Formula & Case & Functional & Remark & Result \\
\hline
melt-quenched amorphous InGaZnO4 (quench rate 270 K/ps) & Zn atom (bonded to 5 O; 3.86 Å from the defect) at an O vacancy holding one H (charge +1; as H on metal; the missing O was bonded to 2 In and 2 Zn; nearest metals Zn at 1.8 Å, Zn at 1.8 Å, In at 2.6 Å, In at 2.7 Å and Ga at 2.8 Å) & LAK on r²SCAN geometries & such values missed their lab check; a learned potential made the glass & ⁶⁷Zn NQCC (C_Q) -18.1 MHz \\
SiO2 & recoiling Si atom, α-quartz structure, bonded to 4 O, 180-atom cell at 0 K, kicked about 3° off the line of one of its bonds, away from that neighbour, 66° from pointing at a bonded neighbour, 68° from the c axis, on a line that passes 1.4 Å from the Si atom 4.7 Å ahead & r²SCAN molecular dynamics & this method missed its lab check in oxides; from the kinematics of one head-on collision with a free atom & minimum incident H ion energy to transfer the threshold displacement energy (any surviving defect) 280 eV; minimum incident He ion energy to transfer the threshold displacement energy (any surviving defect) 85.6 eV; minimum incident B ion energy to transfer the threshold displacement energy (any surviving defect) 46.6 eV; minimum incident F ion energy to transfer the threshold displacement energy (any surviving defect) 38.8 eV; minimum incident Ar ion energy to transfer the threshold displacement energy (any surviving defect) 38.6 eV; minimum incident As ion energy to transfer the threshold displacement energy (any surviving defect) 47.1 eV \\
adsorbed TiI4 on the Si-terminated (111) surface of C54-phase TiSi2 at a preadsorbed Si coverage of 8.8 atoms nm⁻² & 1.36 nm² of surface per periodic cell & r²SCAN+rVV10//rev-vdW-DF2 & the same calculation in rev-vdW-DF2 missed its lab check on clean surfaces; an adsorbed state may be short-lived & change in E_ads with respect to the pristine surface (positive = less strongly bound) 0.51 eV \\
process Ta(SiH3)Cl4(g) + e⁻ → Ta(SiH3)Cl3(g) + Cl⁺(g) + 2e⁻ & - & PBE0-D3(BJ)//ωB97X-D3(BJ) & not checked against measurements & thermochemical threshold at 0 K 16.85 eV \\
an antiparallel bilayer of MoS2 in AbA CbC stacking & sites lettered from the bottom, anions in capitals & LDA & not checked against measurements & total energy relative to the AbA BaB configuration 26.26 meV per unit cell; vertical distance between the nearest atomic planes of adjacent layers 3.006 Å; rigid-layer shear mode frequency 17.4 1/cm; rigid-layer LBM frequency 31.4 1/cm \\
epitaxial Ag strained to the in-plane lattice of Mg(0001) & overlayer coverage Θ = 1 monolayer & r²SCAN+rVV10 & - & work function (WF) 4.24 eV; nearest-neighbor distance from the first layer to substrate Mg 2.80 Å; top-layer spin magnetic moment per atom (Hirshfeld, absolute value) 0.00 μ_B; surface d-band center vs. E_F, top layer -4.58 eV \\
wurtzite AlN with 4.17% Sr and 4.17% Zr on the cation sublattice & 0 GPa, Al44Sr2Zr2N48 quasirandom supercell, single configuration & r²SCAN+rVV10 & - & effective coordination number of Al 4.0; average length of bonds to Al 1.899 Å; effective coordination number of Sr 4.0; average length of bonds to Sr 2.354 Å; effective coordination number of Zr 4.0; average length of bonds to Zr 2.060 Å \\
clean (0001) surface of ruthenium & Si atom (in CH3Cl2Si; bonded to C and 2 Cl, and to Ru of the surface) of reacted SiMeCl3 (split into CH3Cl2Si (on Ru) and Cl (on Ru)), 0.99 nm⁻² coverage & r²SCAN ΔSCF on r²SCAN+rVV10 geometries & its lab check passed, but had no case like this; other products may be lower & Si 2p3/2 core-electron binding energy (CEBE) from E_F on a scale anchored to one measured line 100.84 eV \\